We ran PBE on Co3Al3Si4 (space group Im-3m) and found that its highest spin magnetic moment among all atomic sites is 0.000 Bohr magnetons. We ran PBE on K1 Ni2 P4 (space group Fddd) and found that its highest spin magnetic moment among all atomic sites is 0.000 Bohr magnetons. When K4 Mn2 O5 Rb2 (space group P4<sub>2</sub>/mnm) is calculated with PBE+U, the highest spin magnetic moment among all atomic sites is 4.400 Bohr magnetons. We ran PBE on Nb1 O8 Ti3 (space group C2/m) (uniaxial strain ε = -2.4% along [100]) and found that its highest spin magnetic moment among all atomic sites is 0.116 Bohr magnetons, its strain energy is 2.669 meV/atom and its longitudinal stress in uniaxial tension (+) or compression (−) is -3.175 GPa. We ran PBE on Sr2TiMnO6 (space group P4/mmm) (remark: not the ground state) and found that its highest spin magnetic moment among all atomic sites is 2.554 Bohr magnetons. When Ni5 Sn5 V4 Zr1 (space group R3m) is calculated with PBE, the highest spin magnetic moment among all atomic sites is 1.120 Bohr magnetons. When Li1 Mn2 O8 V3 (space group C2/m) is calculated with PBE+U, the highest spin magnetic moment among all atomic sites is 4.550 Bohr magnetons. We ran PBEsol+U on Co7 Mg1 O8 (space group P3m1) (remark: not the ground state) and found that its highest spin magnetic moment among all atomic sites is 2.744 Bohr magnetons.